Computed values

At the GGA-PBEsol level, a two-dimensional (2D) nanosheet of Ga4Te2SeS (remark: doubtful) shows an ionization energy of 4.90 eV. At the r²SCAN level, a two-dimensional (2D) nanosheet of LuYCl6 (both in-plane lattice constants changed by +3%) shows an ionization energy of 8.73 eV. At the LDA level, a two-dimensional (2D) nanosheet of SnTiZrS6 (using the ZrTiSnSe6 cell parameters) (remark: doubtful) shows an ionization energy of 6.70 eV. According to r²SCAN+rVV10, a sheet of BiSb3Te6 has an ionization energy of 5.18 eV. According to GGA-PBEsol, a two-dimensional (2D) nanosheet of InSbSeTe2 (remark: doubtful) has an ionization energy of 5.41 eV. According to HSE06@PBE, a two-dimensional (2D) nanosheet of GaInSe2 (remark: doubtful) has an ionization energy of 6.28 eV. At the GGA-PBEsol level, a sheet of BiNbS2Se2 shows an ionization energy of 5.50 eV. According to r²SCAN, a two-dimensional (2D) nanosheet of SnSb2Se2Te2 (remark: doubtful) has an ionization energy of 4.70 eV.